First-principles data

hexagonal Ta2NbN3 (space group P-62m) | DFT (PBEsol) | atomic volume: 11.2 Å³/atom
orthorhombic Ge2ZrO6 (space group Immm) | DFT (PBE) | atomic volume: 10.4 Å³/atom